First-principles data

SrRu2O6 (P-31m), Se substituting for O, 1 in 18 / r2SCAN+D3(BJ) (remark: doubtful: the cells may differ in a second way, such as a distortion that only some of them made, so their differences needn't come from the stated change) / substitutional energy 2.4 eV
strontium tin sulfide (SrSnS₂) (Pmn2₁, orthorhombic), (1 1 0) facet, 11.7 Å thin film / WC / surface energy per unit area 0.9 J m-2
In₂GeSiO₇ (Cm, monoclinic), Pb_In defect, 1 in every 6 substituted / r2SCAN meta-GGA / theoretical maximum bandgap in the neighbourhood of the Fermi energy 1.851 eV / theoretical electronic gap between occupied and empty levels 0.214 eV
scandium silver platinum oxide (ScAgPtO₄) (Imma, orthorhombic), neutral V_O defect (next to 1 Ag, 2 Pt and 1 Sc), supercell size: 28 atoms, reference: pure elements / AM05 (remark: doubtful: it includes the strain energy of another functional's geometry) / ΔEf 2.3 eV
intermetallic WPt₅(0 1 0) slab (Cmmm, orthorhombic), 5.9 Å thin film / r2SCAN+SOC (remark: doubtful: it includes the strain energy of another functional's geometry) / surface energy per unit area 1.8 J m-2
lanthanum gold sulfide (LaAuS₂) (Pbcm, orthorhombic), As_S defect (5-fold site), 1 in every 16 substituted / optB88-vdW (remark: doubtful: it includes the strain energy of another functional's geometry) / substitutional energy 2.7 eV
Ti₈Si₂C₃N₃ (P3̄m1, trigonal) / MACE-MPA-0 (machine-learned potential) / B0 212 GPa
scandium iron silicide (Sc₂Fe₃Si) (P6₃/mmc, hexagonal), (101̄0) facet, 4.2 Å thin film / DFT (PBEsol) / E_vac − EF 3.4 eV
PtSeTe (P3m1), neutral Se-on-Pt antisite (site 2 of 5), 45-atom cell, from the pure elements / r2SCAN+D3(BJ) / ΔEf 1.7 eV
scandium indium aluminum nitride (Sc₃In₂Al₃N₈) (R3m, rhombohedral), Cd_In defect (site 2 of 2), doped with 16.7% cadmium / r2SCAN meta-GGA / unit-cell parameter a 3.099 angstrom / unit cell dimension c 60.89 angstrom / doped-site bond distance d_avg, averaged over the 6 nearest neighbours 2.337 angstrom / per-atom volume change ΔV/V0 0.226 %
intermetallic Zn₄Al (C2/m, monoclinic) / DFT (PBEsol) / Debye temperature ΘD from the average sound velocity 219.1 K
intermetallic SrPt₂Zn₄(1 0 0) slab (P4₂/mnm, tetragonal), 11.5 Å thin film / DFT (PBEsol) / E_vac − EF 4.1 eV